Simulation summary

| crystal | symmetry | functional | remark | conduction-band effective mass [m₀] |
|---|---|---|---|---|
| GaAlSTe2 | Cc | GGA-PBEsol | - | 0.36 |
| NaLi2BiBr6 | R-3 | PBEsol+D3(BJ) | - | 0.71 |
| Mg$_{3}$NCl$_{2}$I | No. 6 | LDA | - | 0.29 |
| ZrSrBa$_{5}$O$_{8}$ | No. 71 | r²SCAN | - | 0.67 |
| LaHTeS | No. 6 | r²SCAN | - | 1.68 |
| BePbCd2S4 | I-42m | GGA-PBEsol | - | 0.49 |
| TiGe$_{2}$O$_{6}$ | No. 162 | GGA-PBEsol | - | 1.16 |
| Zn6HgSe3Te4 | R3m | HSE | - | 0.11 |
| InLiS$_{2}$ | No. 115 | TM | - | 0.24 |
| SrBaSbI | No. 160 | LDA | - | 0.34 |
| Ba3Sc2Cu2O5Te2 | I4/mmm | HISS | - | 0.34 |
| calcium platinum hydride (CaPtH2) | R-3m | r²SCAN | - | 0.24 |
| Sn$_{2}$ZrO$_{6}$ | No. 162 | GGA-PBEsol | - | 0.38 |
| PbMgZn2Se2Te2 | Cm | GGA-PBEsol | doubtful | 0.47 |
| NaC$_{2}$Se$_{2}$ | No. 12 | PBEsol+D3 | doubtful | 1.49 |
| GaZnSbTe | No. 160 | r²SCAN | - | 0.06 |
| Mg$_{4}$CsP$_{3}$ | No. 123 | LDA | - | 0.32 |
| NbTaY$_{2}$O$_{8}$ | No. 3 | GGA-PBEsol | - | 2.73 |
| MgGaInO$_{4}$ | No. 74 | r²SCAN | - | 0.29 |
| Cd$_{2}$Hg$_{2}$CaS$_{5}$ | No. 44 | r²SCAN | - | 0.16 |
| Lu$_{3}$O$_{4}$Br | No. 123 | TASK | - | 0.44 |
| Mg$_{2}$Ca$_{4}$Te$_{5}$S | No. 12 | r2SCAN+D3(BJ)-ATM | doubtful | 0.41 |
| Al$_{4}$Cd$_{3}$ZnAs$_{4}$O$_{4}$ | No. 1 | GGA-PBEsol | - | 0.10 |
| LaGaF6 | Fm-3m | GGA-PBEsol | - | 0.81 |
| Mo$_{2}$S$_{3}$Te | No. 6 | optB88-vdW | - | 0.69 |
| PbSiS2Se2 | C2 | HSE | - | 0.65 |
| Mg2Cd2Zn2SeS5 | P1 | HISS | - | 0.22 |
| RbCdYCl6 | P312 | GGA-PBEsol | - | 0.70 |
| AgLaCaSeTe$_{2}$ | No. 63 | r²SCAN | doubtful: two programs disagree under PBEsol | 0.91 |
| BeInAlSe3S | P1 | HSE | - | 0.22 |
| SrPbBa$_{2}$O$_{4}$ | No. 123 | TM | - | 0.58 |
| Zn$_{6}$CdPbSe$_{8}$ | No. 111 | GGA-PBEsol | doubtful: the gap is so narrow that the bands may be inverted | 0.21 |